[r²SCAN] WTiO4 (I-4m2, tetragonal), (001) in-plane biaxial strain of -1.5%: electronic density of states near the Fermi level (within about 0.2 eV) = 0.264 states/eV per atom, strain energy per atom = 12.34 meV per atom, average in-plane normal stress (+ tensile, − compressive) = -12.15 GPa